Computed values

HgMnRb₂F₆ (Fm-3m, No. 225) was studied in r2SCAN, where its maximum local spin moment equals 2.931 μ_B.

Within LDA, TiVO4 (Cm) is found to have a maximum local spin moment of 0.686 μ_B.

Within PBE+U, Mn₃Zn₂O₈ (P6₃mc, No. 186) is found to have a maximum local spin moment of 3.130 μ_B.

Within AM05, NbZrHfVO₈ (I-4, No. 82) is found to have a maximum local spin moment of 1.747 μ_B.

A two-dimensional structure of NiIBr was studied in HSE06, where its maximum local spin moment equals 1.515 μ_B.

Within HSE03, the (010) surface of VWNb₂O₈ (Cmm2, No. 35) (d_slab = 3.4 Å) (remark: not the ground state) is found to have a maximum local spin moment of 1.938 μ_B.

Within PBEsol, RuAlBi₂O₆ (R-3, No. 148) is found to have a maximum local spin moment of 0.719 μ_B and a mixing enthalpy with respect to R3c BiRuO₃ and R3c BiAlO₃ of 35.01 meV atom⁻¹.

The point defect Ga_Zn in ZnCdSSe (P3m1, No. 156) (1 of 9 replaced) was studied in HSE06, where its maximum local spin moment equals 0.175 μ_B.

hexagonal gadolinium(III) chloride was studied in LDA, where its maximum local spin moment equals 7.077 μ_B.

Within PW91, the (10-10) surface of Ni₂MgO₃ (P-3m1, No. 164) (d_slab = 5.1 Å) is found to have a maximum local spin moment of 0.816 μ_B.

Within PBE, the neutral point defect Va_Mo (next to 6 Se) in a sheet of ordered MoSe₁.₇₅S₀.₂₅ (36-atom simulation cell) is found to have a maximum local spin moment of 0.167 μ_B.

Eu₃Sb₅O₁₂ (I-43m, No. 217) was studied in r2SCAN, where its maximum local spin moment equals 5.962 μ_B.

Within r²SCAN+rVV10, the point defect Ti_Ta in NbTaLi₂O₆ (R3, No. 146) (1 of 4 replaced) is found to have a maximum local spin moment of 0.161 μ_B.

Within BLYP, BiMn₃O₈ (R-3m, No. 166) is found to have a maximum local spin moment of 2.567 μ_B.

Within HSE03, V substituting for Nb in HfNbS4 (P-3m1) (1 in 4) is found to have a maximum local spin moment of 1.669 μ_B.

The (001) surface of ferrous fluoride (FeF₂) (P4₂/mnm, No. 136) (d_slab = 5.6 Å) was studied in PBEsol (remark: not the ground state), where its maximum local spin moment equals 3.355 μ_B.

The (001) surface of epsilon-FeSi (P213) (4.4 Å film) was studied in r2SCAN, where its maximum local spin moment equals 2.586 μ_B.

Within PBE+U, BiSbCr2O6 (R3) is found to have a maximum local spin moment of 3.003 μ_B.

Within r2SCAN, the (010) surface of NbTa₂TiO₈ (Imm2, No. 44) (d_slab = 3.4 Å) (remark: doubtful) is found to have a maximum local spin moment of 0.818 μ_B.

Within MS2, NbTiO₄ (I-4m2, No. 119) is found to have a maximum local spin moment of 0.510 μ_B.

S substituting for Cl in matlockite-type BaFCl (P4/nmm) (1 in 8) was studied in PBE (remark: doubtful), where its maximum local spin moment equals 0.771 μ_B.

Within LDA, a (110) thin film of titania (TiO₂) (thickness of about 10 Å, with substitution of the outermost O by S) is found to have a maximum local spin moment of 0.231 μ_B.

The (11-20) surface of titanium mononitride (TiN) (P-6m2, No. 187) (d_slab = 8.6 Å) was studied in PBEsol (remark: doubtful), where its maximum local spin moment equals 0.001 μ_B.

Fe₂Se₃O₉ (P6₃/m, No. 176) was studied in WC (remark: not the ground state), where its maximum local spin moment equals 3.943 μ_B.